First-principles data

[r²SCAN+rVV10] orthorhombic PtGe(001)/cubic HfW2(100) interface: W_sep = 4.19 J m⁻², closest atomic contact across the interface = 2.56 Å, ΔΦ (PtGe relative to HfW2) = 0.855 eV
[r²SCAN+rVV10 with HSE06 band edges] 2D heterostructure WSTe/Mo0.25W0.75S2 (remark: this method failed a lab check: barrier for holes): VBO (Mo0.25W0.75S2 relative to WSTe) = -1.30 eV
[r²SCAN+rVV10 with HSE06 band edges] tetragonal ZrO2(001)/tetragonal BaTiO3(100) heterojunction: VBO (ZrO2 relative to BaTiO3) = -0.991 eV, CBO (ZrO2 relative to BaTiO3) = 1.42 eV
[r²SCAN+rVV10 with HSE06 band edges] Cmcm KCuO2(010) on Fm-3m CaSe(100): VBO (KCuO2 relative to CaSe) = 0.0309 eV, CBO (KCuO2 relative to CaSe) = 0.127 eV
[r²SCAN+rVV10 with HSE06 band edges] trigonal Te(10-10)/rhombohedral Sb2Te2Se(0001) heterojunction: VBO (Te relative to Sb2Te2Se) = -0.0304 eV, CBO (Te relative to Sb2Te2Se) = 0.175 eV
[r²SCAN+rVV10 with HSE06 band edges] orthorhombic LaYO3(001) covered by Td-WTe2(001) (remark: this method failed a lab check: a barrier's change between two metals on one substrate): Schottky barrier to the conduction band = 4.90 eV, Schottky barrier to the valence band = 1.46 eV
[r²SCAN+rVV10 with HSE06 band edges] cubic GaP(110)/pyrochlore Ca2Ta2O7(110) heterojunction: VBO (GaP relative to Ca2Ta2O7) = 1.81 eV, CBO (GaP relative to Ca2Ta2O7) = 0.306 eV
[r²SCAN+rVV10] tetragonal Zr5Te4(110)/TiO2(112) [I4_1/amd] interface (remark: this method failed a lab check: work of separation): W_sep = 1.02 J m⁻²
[r²SCAN+rVV10] half-Heusler LiZnP(110)/cubic GaAs(110) interface: W_sep = 1.54 J m⁻², closest atomic contact across the interface = 2.41 Å, dipole-induced potential shift at the interface = -0.855 eV
[r²SCAN+rVV10] cubic PtAl(111)/hexagonal GaS(0001) interface (remark: this method failed a lab check: work of separation): W_sep = 0.770 J m⁻²
[r2SCAN] 4H-SiC covered by Ti0.6La0.4O1.54N0.17 (remark: a learned potential made the glass): mass density of the insulator = 4.78 g/cm3, ε∞ of the gate dielectric = 4.69
[r²SCAN+rVV10] Fm-3m HfC(100) on Pm-3m VIr3(100): W_sep = 3.98 J m⁻², closest atomic contact across the interface = 2.05 Å, ΔΦ (HfC relative to VIr3) = -1.02 eV
[r²SCAN+rVV10 with HSE06 band edges] monoclinic Lu2SiO5(10-1)/tetragonal InGaSb2(001) [zincblende (100)] heterojunction: VBO (Lu2SiO5 relative to InGaSb2) = -4.40 eV, CBO (Lu2SiO5 relative to InGaSb2) = 2.01 eV
[r²SCAN+rVV10 with HSE06 band edges] monolayer PtSe2 on ZrC(100) (remark: this method failed a lab check: a barrier's change between two contacts, against spectra): Schottky barrier to the conduction band = 0.439 eV, Schottky barrier to the valence band = 1.30 eV
[r²SCAN+rVV10 with HSE06 band edges] tetragonal MnO2(110)/tetragonal CuGaSe2(101) heterojunction: VBO (MnO2 relative to CuGaSe2) = -0.879 eV, CBO (MnO2 relative to CuGaSe2) = -0.468 eV
[r²SCAN+rVV10 with HSE06 band edges] I41/amd Mg2NF(001) on F-43m DyNiSb(100) (remark: 4f levels left out): VBO (Mg2NF relative to DyNiSb) = -1.85 eV, CBO (Mg2NF relative to DyNiSb) = 1.39 eV
[r²SCAN+rVV10 with HSE06 band edges] antifluorite K2Te(111)/cuprite Cu2O(111) heterojunction: VBO (K2Te relative to Cu2O) = -0.687 eV, CBO (K2Te relative to Cu2O) = 0.142 eV
[r²SCAN with HSE06 band edges] NbSi2/GaP(100) (remark: this method failed a lab check: a barrier's change between two contacts on one III–V crystal; this method failed a lab check: a barrier's change between two nitrides or other such compounds on Si or Ge): Schottky barrier to the conduction band = 1.15 eV, Schottky barrier to the valence band = 1.09 eV
[r²SCAN+rVV10] cubic Cs2TeBr6(111)/cubic Ge(111) interface: W_sep = 0.784 J m⁻², closest atomic contact across the interface = 2.39 Å, dipole-induced potential shift at the interface = -0.161 eV
[r²SCAN+rVV10] P-62m Pd2Si(11-21) on Cmcm ZrSi2(010): W_sep = 2.90 J m⁻², closest atomic contact across the interface = 2.42 Å, ΔΦ (Pd2Si relative to ZrSi2) = 0.937 eV
[r²SCAN+rVV10] R-3m Bi(0001) on P4/nmm BiOCl(001): closest atomic contact across the interface = 3.54 Å, dipole-induced potential shift at the interface = -0.495 eV
[r²SCAN+rVV10] orthorhombic Nb2C(100)/orthorhombic ScAlN2(100) [wurtzite (11-20)] interface (remark: this method failed a lab check: work of separation): W_sep = 2.58 J m⁻²
[r²SCAN+rVV10 with HSE06 band edges] hexagonal Al5C3N(0001)/tetragonal NbO2(100) heterojunction: VBO (Al5C3N relative to NbO2) = 0.248 eV, CBO (Al5C3N relative to NbO2) = 1.03 eV
[r²SCAN+rVV10 with HSE06 band edges] cubic CdS(110) covered by CsCl-type NdZn(110) (remark: this method failed a lab check: a barrier's change between two metals on one substrate; 4f levels left out): Schottky barrier to the conduction band = -0.0669 eV, Schottky barrier to the valence band = 2.18 eV